Task: estimate the PET-OMAD-S (machine-learned potential) result for InAlAsSb (Pmm2) (+3% biaxial strain in the (100) plane, other dimensions held).
Answer: energy difference ΔE with respect to the unstrained lattice 18.50 meV per atom and average in-plane normal stress (+ tensile, − compressive) 3.258 GPa

Task: estimate the AM05 result for AlInGa2Sb4 (P-4m2) (-0.5% biaxial strain in the (100) plane).
Answer: energy difference ΔE with respect to the unstrained lattice 0.495 meV per atom and average in-plane normal stress (+ tensile, − compressive) -0.523 GPa

Task: estimate the DFT (PBEsol) result for rhombohedral Li2GaAlGe2 (R3m) ([11-20]–[0001] shear strain: +5.4%).
Answer: energy difference ΔE with respect to the unstrained lattice 7.398 meV per atom and shear stress component 2.423 GPa

Q: What does DFT (PBEsol) give for chalcopyrite cadmium germanium phosphide (I-42d) (-0.75% strain applied along the [100] axis)?
A: The energy difference ΔE with respect to the unstrained lattice is 0.286 meV per atom and the σ_uniaxial (tensile > 0) is -0.516 GPa.